Ag2PdO2 in C2/m, (110) surface, 8.5 Å film by DFT-HSE06 -> calculated band-gap energy 1.1 eV
CsLiCuAgBr₄ in C2 by DFT-HSE06 -> enthalpy of formation -1.2 eV atom⁻¹
Co8Pd in I4/mmm, Ni substituting for Co (next to 10 Co and 2 Pd), 1 in 24 by DFT-PBEsol -> density of states within about 0.4 eV of the Fermi energy 1.082 states/eV per atom, near-E_F spin polarization -62.19 %, M_tot per cell 39.49 μB, maximum atom-resolved spin moment 1.731 μB
ordered Ga₀.₅Al₂.₅N₂P in Cm, neutral phosphorus-site vacancy (site 2 of 2), 24-atom cell, from the pure elements by SCAN+rVV10 (remark: doubtful: it includes the strain energy of another functional's geometry) -> E_f 2.9 eV
Co₂CuAl₃(101) in P4/mmm, 13.4 Å film by DFT-HSE06 (remark: doubtful: the cells may be in different spin or electronic states, so their differences needn't come from the stated change) -> density of states within about 0.2 eV of the Fermi energy 0.274 states/eV per atom
FeCo4Ge, (100) film, about 15 Å thick (on the ordered crystal's own axes) by DFT (LDA) -> work function φ 4.2 eV
ordered K₀.₅Na₀.₂₅Li₀.₂₅AgI₂ in P222 by r2SCAN+rVV10 -> enthalpy of formation -1.1 eV atom⁻¹
MnIrCoGe in F4̄3m by DFT-PBEsol -> bulk elastic modulus 235 GPa
Cu₄Al₂InBS₈ in C2 by B3PW91 -> median photon energy hν for optical transitions 7.585 eV
platinum(IV) selenide in R3̄m by rVV10 -> density of states within about 0.4 eV of the Fermi energy 0.244 states/eV per atom
ZrIrSi(100) in Pnma, 9.8 Å film by r2SCAN+SOC (remark: doubtful: it includes the strain energy of another functional's geometry) -> surface energy 2.6 J m-2
Cd5ZnSe6 in P1, neutral Se vacancy (site 4 of 6), 24-atom cell by DFT-HSE06 -> calculated maximum gap around the Fermi energy 1.561 eV, calculated HOMO-LUMO energy gap ΔE_HL 1.561 eV
SrAc₂S₂H₄ in I4/mmm by DFT-HSE06 -> mean atomic volume 19 Å³ per atom
TiNbMnRu(110) in F4̄3m, 4.3 Å film by r2SCAN+rVV10 (remark: doubtful) -> density of states within about 0.2 eV of the Fermi energy 0.953 states/eV per atom, near-E_F spin polarization -20.13 %, maximum atom-resolved spin moment 3.698 μB
Sr₃OsO₆ in P1̄, neutral oxygen-site vacancy (site 2 of 3), 30-atom cell by DFT-r2SCAN -> density of states within about 0.4 eV of the Fermi energy 0.241 states/eV per atom, near-E_F spin polarization 99.75 %, M_tot per cell 8 μB, maximum atom-resolved spin moment 1.466 μB
ordered Hf₁.₅Zr₀.₅CN(112̄0) in R3m, 4.8 Å film by DFT-HSE06 -> density of states within about 0.2 eV of the Fermi energy 0.217 states/eV per atom
Pd₅Se(010) in C2/m, 10.8 Å film by DFT-HSE06 -> work function φ 5.1 eV
Ca₃Cu₂Ga₉ in Immm, silicon substituting for gallium (6-fold site), 5.56% Si by DFT-HSE06 -> density of states within about 0.4 eV of the Fermi energy 0.214 states/eV per atom
Co3Ni2Ag3 in Cmmm by DFT (LDA) -> magnetic moment 0.8 μ_B/atom
Zr₃CoGe₂(001) in Pnma, 15.6 Å film by PET-OMat-S (machine-learned potential) -> surface energy 1.5 J m-2
Ag2SO3 in P21/c, Sb substituting for S, 1 in 8 by DFT-PBEsol (remark: doubtful: the moment doesn't fit the electron count, so bands are partly filled on this k-mesh) -> M_tot per cell 0.602 μB, maximum atom-resolved spin moment 0.070 μB
CaMgAu₂ in P4/mmm, neutral antisite magnesium on the calcium sublattice, 32-atom cell by SG4 -> density of states within about 0.4 eV of the Fermi energy 0.382 states/eV per atom
MnSnIn₄S₈ in R3m, neutral sulfur self-interstitial, 28-atom cell by DFT-r2SCAN (remark: not the ground state) -> density of states within about 0.4 eV of the Fermi energy 0.124 states/eV per atom, near-E_F spin polarization 37.26 %, M_tot per cell 7.908 μB, maximum atom-resolved spin moment 4.119 μB
M-type lutetium orthotantalate, phosphorus substituting for oxygen (3-fold site), 1 in 16 by r2SCAN-L -> M_tot per cell 1 μB, maximum atom-resolved spin moment 0.317 μB
Sc₅Bi₄Se in I4/mmm by DFT-PBEsol -> bulk elastic modulus 68 GPa
SnSi6 in C2/m, neutral H interstitial, 42-atom cell by SCAN+rVV10 -> calculated HOMO-LUMO energy gap ΔE_HL 0.000 eV
ordered Zr₀.₅Ti₀.₅TaN₂ in Pmm2, molybdenum substituting for titanium, 1 in 4 by optB88-vdW -> density of states within about 0.4 eV of the Fermi energy 0.345 states/eV per atom
Mg₂LaPd₂(100) in I4/mmm, 10.3 Å film by DFT-PBEsol -> work function φ 3.5 eV
MgH₂OCl₂ in Pnma by DFT-r2SCAN -> mean atomic volume 15 Å³ per atom
Ca₂NbN₃(110) in C2/c, 10.8 Å film by vdW-DF3-opt2 -> IP 2.8 eV
Sr₂Ag₂Ga(100) in C2/c, 10.0 Å film by HISS -> density of states within about 0.2 eV of the Fermi energy 0.495 states/eV per atom
YbCuAl₂ in C2/m, neutral aluminum-site vacancy, 36-atom cell, from the pure elements by DFT-PBEsol -> E_f 1.8 eV